DFT results

Crystal	Symmetry	System	Theory	Result	expt.
tetragonal tungsten(VI) oxide	P4/nmm	-1.5% (001) biaxial strain	PBEsol	length of lattice vector a 5.257 Å; cell length c 3.970 Å; D_calc 7.016 g/cm3; average nearest-neighbour interatomic distance 1.821 Å; d_min(O–first shell) 1.760 Å; distance from oxygen to the furthest atom in its first coordination sphere 1.882 Å	unstrained WO3 (P21/c): density = 7.16 g/cm³ (specific gravity); unstrained WO3 (α (tetragonal), P4/nmm): a = 5.25, c = 3.915 Å (phase stable 720 to 900 C)
Co2PtNi	P4/mmm	-	PBEsol	D_calc 13.18 g/cm3; average nearest-neighbour interatomic distance 2.531 Å; length of lattice vector a 3.580 Å; cell length c 3.654 Å; average Co-site bond length (12 nearest neighbors) 2.549 Å	-